A scandium substitutional on hafnium next to a silicon substitutional on hafnium in o-HfO2 (Pca21) (charge -2, spin 1/2, about C1 symmetry, nucleus: O with 1 Si at 1.70 Å and 2 Hf at 2.09 to 2.24 Å, 1.7 Å from the atom with the most spin) was studied in DD-PBE0 on HSE06 geometries (remark: the electron may be partly the host's own), where its isotropic ¹⁷O HFCC equals -38.5 MHz, its electron–nuclear dipolar coupling constant T for ¹⁷O (A∥ = A_iso + 2T) equals -6.53 MHz and its net spin within the atom's Voronoi cell equals 0.040 electrons. A gold substitutional on hafnium in ZrHfO4 (Pc) (polar orthorhombic phase, Hf and Zr in alternate (001) planes, charge 0, spin 1/2, about C1 symmetry, nucleus: O with 2 Zr at 2.06 to 2.13 Å and 1 Au at 2.20 Å, with the most spin) was studied in PBEsol on HSE06 geometries, where its isotropic ¹⁷O HFCC equals -50.3 MHz, its electron–nuclear dipolar coupling constant T for ¹⁷O (A∥ = A_iso + 2T) equals -57.1 MHz, its ¹⁷O NQCC equals -7.40 MHz and its net spin within the atom's Voronoi cell equals 0.359 electrons. Gold at an interstitial site in sapphire (Al2O3) (charge 0, spin 1/2, about C1 symmetry, nucleus: O with 3 Al at 1.82 to 1.99 Å and 1 Au at 2.13 Å, 2.13 Å from the atom with the most spin) was studied in HSE06 hybrid DFT (remark: this charge is never the stable one), where its isotropic ¹⁷O HFCC equals -110 MHz, its electron–nuclear dipolar coupling constant T for ¹⁷O (A∥ = A_iso + 2T) equals -23.0 MHz, its ¹⁷O NQCC equals 2.69 MHz, its asymmetry parameter η equals 0.38, its net spin within the atom's Voronoi cell equals 0.131 electrons and its net s-electron spin within the atom's projector augmented-wave sphere equals 0.013 electrons. Within HSE06 hybrid DFT, a gallium substitutional on magnesium next to hydrogen at an interstitial site in MgO (Fm-3m) (charge +1, spin 1/2, about C4v symmetry, nucleus: O with 1 Ga at 1.85 Å and 5 Mg at 2.11 to 2.17 Å, 3.55 Å from the atom with the most spin) (remark: this charge is never the stable one) is found to have an isotropic ¹⁷O HFCC of -6.06 MHz, an electron–nuclear dipolar coupling constant T for ¹⁷O (A∥ = A_iso + 2T) of -1.39 MHz, a ¹⁷O NQCC of -2.90 MHz, an asymmetry parameter η of 0.00, a net spin within the atom's Voronoi cell of 0.005 electrons and a net s-electron spin within the atom's projector augmented-wave sphere of 0.001 electrons. An aluminum substitutional on silicon next to a sulfur substitutional on oxygen in alpha-quartz SiO2 (charge 0, spin 1/2, about C1 symmetry, nucleus: O with 2 Si at 1.59 to 1.62 Å, 3.02 Å from the atom with the most spin) was studied in r2SCAN on HSE06 geometries (remark: in a test radical the isotropic part was over 25% off the all-electron value), where its isotropic ¹⁷O HFCC equals -4.07 MHz and its electron–nuclear dipolar coupling constant T for ¹⁷O (A∥ = A_iso + 2T) equals -5.67 MHz.